First-principles data

PBE+D3(BJ) gives Mg2SnSiN4 [I-4] a directionally averaged hole effective mass (harmonic mean) of 1.087 m_e. GGA-PBE predicts that rhombohedral yttrium oxide fluoride [R-3m] ((0001) biaxial strain, ε = -2.4%) has a directionally averaged hole effective mass (harmonic mean) of 3.106 m_e. GGA-PBE gives B3N2P [Imm2] (+1.6% uniaxial strain along [100], other dimensions held) (remark: doubtful) a directionally averaged hole effective mass (harmonic mean) of 0.394 m_e. LDA predicts that ordered Hf0.5Zr0.5O2 [P2_1/c] (+1.12% shear deformation between [001] and [010]) has a directionally averaged hole effective mass (harmonic mean) of 1.918 m_e, an energy relative to the unstrained structure of 0.886 meV per atom and a shear stress of 2.053 GPa. rev-vdW-DF2 predicts that ScGe2SbSe5 [P3m1] has a directionally averaged hole effective mass (harmonic mean) of 0.789 m_e. LDA predicts that InB2N3 [Cmcm] (remark: doubtful) has a directionally averaged hole effective mass (harmonic mean) of 0.995 m_e. PBEsol+D3 gives ordered InSe0.625S0.375 [P3m1] (remark: doubtful: the gap is so narrow that the bands may be inverted) a directionally averaged hole effective mass (harmonic mean) of 0.106 m_e. GGA-PBE predicts that Pb2TiHfO6 [P4/mmm] (remark: doubtful) has a directionally averaged hole effective mass (harmonic mean) of 0.463 m_e. GGA-PBE predicts that HfZr2Ge2O10 [R-3m] has a directionally averaged hole effective mass (harmonic mean) of 1.065 m_e. PBE+D3(BJ) gives TiSnS4 [P-3m1] (remark: doubtful: the gap is so narrow that the bands may be inverted) a directionally averaged hole effective mass (harmonic mean) of 0.643 m_e. GLLB-SC predicts that Ba6SiGeO10 [I-42m] ((110) biaxial strain, ε = +1%) (remark: doubtful) has a directionally averaged hole effective mass (harmonic mean) of 1.301 m_e. LDA gives SnGeTi2O8 [P3] (at p = 3 GPa) a directionally averaged hole effective mass (harmonic mean) of 2.776 m_e. PBE+D3(BJ) gives AlB5As6 [Amm2] a directionally averaged hole effective mass (harmonic mean) of 0.467 m_e. rev-vdW-DF2 gives β-tetrabromogermane (at p = 3 GPa) (remark: doubtful) a directionally averaged hole effective mass (harmonic mean) of 0.841 m_e. GGA-PBEsol predicts that a sheet of ZrPtS2Se2 (+1.5% biaxial strain in its plane) has a directionally averaged hole effective mass (harmonic mean) of 0.666 m_e, an energy relative to the unstrained structure of 3.957 meV per atom and an average in-plane stress (tensile positive) of 1.253 N/m. GGA-PBEsol predicts that In2GaScN4 [I-4] ((100) plane strained biaxially by +2.4%, remaining dimensions unchanged) (remark: doubtful) has a directionally averaged hole effective mass (harmonic mean) of 2.022 m_e. In experiments on unstrained Se (trigonal, P3121), the hole mass is 1.4 m_e (density-of-states). r2SCAN+rVV10 predicts that trigonal elemental selenium [P3_221] (-2.25% [11-20] uniaxial strain) (remark: doubtful: it relaxed to a cell whose proportions differ from the given one's by over 8%) has a directionally averaged hole effective mass (harmonic mean) of 0.363 m_e, an energy relative to the unstrained structure of 0.627 meV per atom and an axial stress under uniaxial loading (tensile positive) of -0.300 GPa. GLLB-SC gives NaLi3C2O6 [C2/m] (at 8 GPa) (remark: doubtful) a directionally averaged hole effective mass (harmonic mean) of 2.255 m_e. GGA-PBEsol predicts that GaAlS3 [Cm] (remark: doubtful) has a directionally averaged hole effective mass (harmonic mean) of 1.057 m_e. GGA-PBE predicts that quartz-type germanium(IV) oxide ((11-20) biaxial strain, ε = +0.75%) (remark: doubtful) has a directionally averaged hole effective mass (harmonic mean) of 4.572 m_e. LDA predicts that Ga7N2P3As2 [Cm] has a directionally averaged hole effective mass (harmonic mean) of 0.130 m_e. GGA-PBE gives Pb6SeS5 [C2/m] ((010) biaxial strain, ε = -0.75%) (remark: doubtful) a directionally averaged hole effective mass (harmonic mean) of 0.141 m_e. GGA-PBE gives ordered W0.25Mo0.75S2 [Pmm2] a directionally averaged hole effective mass (harmonic mean) of 0.701 m_e. GGA-PBEsol gives ScInSi2O7 [C2] (+1.5% shear deformation between [010] and [001]) a directionally averaged hole effective mass (harmonic mean) of 2.250 m_e, an energy relative to the unstrained structure of 0.708 meV per atom and a shear stress of 1.262 GPa.